Calculated properties

potassium palladium hydride K2PdH2 [Fdd2, #43], gap: G0W0
functional: the Bethe-Salpeter equation (on r2SCAN's bands, from G0W0's gap)
calculated optical gap (first bright exciton, based on the G₀W₀ band gap): 2.32 eV

Th2(CN2)N2 [Cmce, #64]
functional: DFT-HSE06
calculated energy gap: 3.5 eV